P on Si's site with added H near the interface of nitrided SiO2 on 4H-SiC(11-20) (2.2 Å into the 4H-SiC from interface 1) was studied in HISS (remark: one site in one model; its depth differs with its charge; the same calculation in HSE06 missed its lab check), where its transition level above valence band of 4H-SiC (+2/0) equals 2.55 eV.